According to r²SCAN, O in an interstitial position complexed with a Si-on-C antisite in 4H-carborundum (4H host, defect of charge +2 at the C site having 4 Si atoms between 1.88 and 1.90 Å away) (remark: such values missed their lab check) has a C 1s binding energy shift relative to defect-free bulk in the initial-state approximation (single atom 2.3 Å from the defect centre) of 2.42 eV, an initial-state ΔEB(C 1s), defective minus perfect crystal, for a single atom 2.9 Å from the defect centre (lower signed value of 2 site types there) of 0.71 eV, an initial-state ΔEB(C 1s) w.r.t. perfect crystal (one atom at r = 2.9 Å from defect center, higher-valued of 2 site types at this r) of 0.86 eV, a C 1s binding energy shift relative to defect-free bulk in the initial-state approximation (single atom 3.2 Å from the defect centre) of 1.12 eV, an initial-state ΔEB(C 1s), defective minus perfect crystal, for a single atom 3.3 Å from the defect centre (lower signed value of 2 site types there) of 0.59 eV and an initial-state ΔEB(C 1s) w.r.t. perfect crystal (one atom at r = 3.3 Å from defect center, higher-valued of 2 site types at this r) of 0.69 eV.